Simulation summary

formula & case & method & remark & length of the Ta–H bond [angstrom] & shortest Ta-N bond distance [angstrom] & max. Ta-N bond distance [angstrom] \\
\hline
adsorbate-free cubic-phase TaN(100) with structural distortion & surface Ta atom (bonded to H and 5 N; 0.5 Å below the adsorbate-free surface's top heavy atom) beside reacted HF (split into F (on Ta) and H (on Ta)), θ = 0.65 nm⁻² & r²SCAN+rVV10 & the thin slab distorts; the surface is metastable, as it has a lower form; other products may be lower & 1.78 & 2.14 & 2.36 \\